| Compound | Space group | System | Functional | Remark | Result |
|---|---|---|---|---|---|
| Hf-O bond cleavage in the Hf(OH)$_3$-OZr(OH)$_3$ cluster model of doped or mixed HfO$_2$ by HF in aqueous solution | - | 3 further explicit waters, etchant at 1 mol/L, a path on which the metal first binds the new group | LC-ωPBE-D3(BJ)/SMD//B3LYP-D4 | this method missed its lab check; the metal has fewer neighbors than in many solids, so may react far more easily than its film; the metal may hold too few waters; ωB97M-V's barriers on metals are below measured ones; forms with a further bridge, which can be much lower, were left out | Gibbs energy barrier at 25 °C (largest rise from the reactants or any minimum reached first) 51.9 kJ/mol; log10 of the Eyring rate per bond in s⁻¹ (25 °C, 1 mol/L of etchant) 3.7 |
| 4H-SiC | P63mc | O on C's site next to S on C's site, 4H polytype, charge +1, spin 1/2, on the hexagonal site of C and the hexagonal site of C, about C1 symmetry, nucleus: Si with 3 C at 1.83 to 1.85 Å and 1 S at 2.17 Å, 4.55 Å from the atom with the most spin | DFT-HSE06 | probably depends on the cell's size; sensitive to the k-mesh; rough, as it's sensitive to the k-mesh; the isotropic part lacks core polarization | principal ²⁹Si hyperfine value (smallest in size) -46.6 MHz; principal ²⁹Si hyperfine value (middle in size) -46.7 MHz; principal ²⁹Si hyperfine value (largest in size) -49.6 MHz |
| α-cristobalite SiO2(101) with 4.9 single silanols per nm² | - | reaction O-Fe(iPr-amd)* + NH3 → O-Fe(NH2)* + HiPr-amd (co-reactant's ligand exchange; following O-H* + Fe(iPr-amd)2 → O-Fe(iPr-amd)* + HiPr-amd; the grafted Fe is bonded to one O and one OH of the surface; iPr-amd = N,N'-diisopropylacetamidinato), 1.63 nm² cell | r²SCAN+rVV10 | - | H-N distance at the transition state (a bond that the reaction forms) 1.23 Å; Fe-N distance at the transition state (a bond that the reaction forms) 2.00 Å; N-H distance at the transition state (a bond that the reaction breaks) 1.38 Å; Fe-N distance at the transition state (a bond that the reaction breaks, shorter of two) 2.06 Å; Fe-N distance at the transition state (a bond that the reaction breaks, longer of two) 2.77 Å; lower bound on the transition state's imaginary frequency 964 cm-1 |
| second transition state in the aqueous cleavage of the Si-Si bond of SiHF-Si on an edge of a ten-atom cage cut from silicon and capped with H, as on a (100) face (a cluster model of silicon) by acid hydrolysis with H3O⁺ | - | 3 further explicit waters, etchant at 1 mol/L, associative path; at this point: Si-Si breaks and 2 H transfers | B3LYP-D4/C-PCM | - | Si-Si distance (bond to the leaving group) 3.481 Å; magnitude of the imaginary frequency 51 cm-1 |
| amorphous indium gallium zinc oxide with an atomic ratio of In:Ga:Zn = 1:1:4 | - | O atom (bonded to 1 In, 1 Ga and 1 Zn; 2.97 Å from the defect) at an O vacancy (charge +2; the missing O was bonded to 1 In, 1 Ga and 2 Zn; nearest metals Zn at 2.6 Å, In at 2.6 Å, Ga at 2.7 Å, Zn at 2.8 Å and Ga at 3.2 Å) | HSE06 on r²SCAN geometries | such values missed their lab check; a learned potential made the glass | quadrupole coupling C_Q of ¹⁷O 4.73 MHz |
| β-Si3N4(0001) with 6.0 NH2 and 6.0 NH per nm² | - | band of the scissor of NH2 bonded to Si (the lower in wavenumber of 2 such; one mode per cell) at the reacting site after the step N-H* + N-Hf(NH2)3* → (N)2Hf(NH2)2* + NH3 (earlier: HfCl4 binds at N-H and loses Cl as HCl, then NH3 replaces the grafted group's Cl with NH2, releasing HCl (three times)), 1.5 nm² cell | DFT-PBEsol | not checked against measurements; the product may have lower forms; rough, from few k-points | infrared intensity (per cell, summed over both in-plane directions) 2.0 km/mol |
| Mo | Im-3m | randomly placed Cl atoms on Mo sites, 3.0 per 100 lattice sites | LDA on PBEsol geometries | - | density of states at the Fermi level 0.60 states/(eV atom) |
| ordered Mg$_{0.125}$Zn$_{0.875}$Se | F$\bar{4}$3m, #216 | Cr$_{Zn}$, an ordered alloy, on the 4b site with 4 Se neighbours at a mean 2.47 Å | DFT-HSE06 | this method missed its lab check on levels | emission width at 300 K (electron capture at charge +1) 0.33 eV |